Calculated properties

compound, case, functional, remark, ²H QCC (C_Q) [MHz], quadrupolar asymmetry
amorphous In-Ga-Zn oxide (In:Ga:Zn = 1:4:1), "H atom (of a hydroxyl; nearest O at 0.971 and 2.42 Å; its O has Ga at 1.87 Å (which has 4 O), In at 2.25 Å (6 O)) at interstitial H (charge +1; as a hydroxyl; nearest metals Ga at 2.3 Å, In at 2.8 Å, Ga at 3.0 Å, Zn at 3.1 Å and Ga at 3.2 Å)", DFT-r2SCAN, "such values missed their lab check, which had only other elements; a learned potential made the glass; includes a lasting rearrangement of the glass", 0.283, 0.11
non-crystalline In-Ga oxide of metal composition In:Ga = 1:5, "H atom (of a hydroxyl; nearest O at 0.969 and 2.34 Å; its O has Ga at 1.87 Å (which has 4 O), Ga at 1.99 Å (5 O)) at interstitial H (charge +1; as a hydroxyl; nearest metals Ga at 2.4 Å, Ga at 2.5 Å, Ga at 2.6 Å, Ga at 3.0 Å and Ga at 3.4 Å)", HSE06 on r²SCAN geometries, "such values missed their lab check, which had only other elements; a learned potential made the glass", 0.287, 0.05
non-crystalline Ga-Zn oxide of metal composition Ga:Zn = 1:2, "H atom (neighbours Zn at 1.63 Å (which has 3 O), Zn at 1.69 Å (3 O); nearest O at 2.29 and 2.58 Å) at an O vacancy with one H 3.9 Å away (charge -1; as H on metal; the missing O was bonded to 4 Zn; the metals nearest to the vacant site are Zn at 1.6 Å, Zn at 1.8 Å, Zn at 1.9 Å, Zn at 2.1 Å and Zn at 2.9 Å)", DFT-r2SCAN, "such values missed their lab check, which had only other elements; a learned potential made the glass; it may ionize in a larger cell; metals trap two of the electrons, and in HSE06 such forms are almost never as stable as charge +1", -0.050, 0.79
"amorphous mixed oxide of indium, gallium and zinc in the atomic proportions 4:1:1", "H atom (neighbours Ga at 1.64 Å (which has 3 O), In at 1.98 Å (5 O); nearest O at 2.52 and 2.55 Å) at interstitial H (charge -1; as H on metal; nearest metals Ga at 1.6 Å, In at 2.0 Å, In at 3.1 Å, In at 3.3 Å and In at 3.4 Å)", HSE06 on r²SCAN geometries, "such values missed their lab check, which had only other elements; a learned potential made the glass; usually not the lowest form at this charge; includes a lasting rearrangement of the glass", 0.079, 0.12
amorphous In-Ga-Zn oxide (In:Ga:Zn = 1:3:2), "H atom (neighbours In at 1.88 Å (which has 5 O), In at 1.95 Å (4 O); nearest O at 2.84 and 2.85 Å) at an O vacancy holding one H (charge +1; as H on metal; the missing O was bonded to 2 In and 1 Ga; nearest metals In at 1.9 Å, In at 2.1 Å, Ga at 2.8 Å, Zn at 3.3 Å and Ga at 3.4 Å)", HSE06 on r²SCAN geometries, "such values missed their lab check, which had only other elements; a learned potential made the glass", 0.067, 0.15
non-crystalline In-Zn oxide of metal composition In:Zn = 1:3, "H atom (neighbours In at 1.73 Å (which has 3 O); nearest O at 2.89 and 2.91 Å) at an O vacancy holding one H (charge -1; as H on metal; the missing O was bonded to 3 In and 1 Zn; nearest metals Zn at 1.8 Å, In at 1.9 Å, Zn at 2.0 Å, In at 2.8 Å and In at 3.7 Å)", DFT-r2SCAN, "such values missed their lab check, which had only other elements; a learned potential made the glass; it may ionize in a larger cell; metals trap two of the electrons, and in HSE06 such forms are almost never as stable as charge +1; includes a lasting rearrangement of the glass", 0.062, 0.10
non-crystalline In-Ga oxide of metal composition In:Ga = 2:1, "H atom (of a hydroxyl; nearest O at 0.989 and 1.67 Å; its O has In at 2.22 Å (which has 6 O), In at 2.24 Å (5 O), In at 2.41 Å (4 O)) at interstitial H (charge -1; as a hydroxyl; nearest metals Ga at 2.4 Å, In at 2.5 Å, In at 2.6 Å, In at 2.6 Å and In at 2.9 Å)", LAK on r²SCAN geometries, "such values missed their lab check, which had only other elements; a learned potential made the glass; it may ionize in a larger cell; metals trap two of the electrons, and in HSE06 such forms are almost never as stable as charge +1", 0.214, 0.03
amorphous InGaZnO4 of low density (5.24 g/cm³), "H atom (of a hydroxyl; nearest O at 0.968 and 2.22 Å; its O has Ga at 1.94 Å (which has 5 O), In at 2.31 Å (6 O)) at interstitial H (charge +1; as a hydroxyl; nearest metals Ga at 2.4 Å, Ga at 2.6 Å, In at 2.8 Å, In at 3.1 Å and Zn at 3.3 Å)", DFT-r2SCAN, "such values missed their lab check, which had only other elements; a learned potential made the glass; includes a lasting rearrangement of the glass", 0.295, 0.06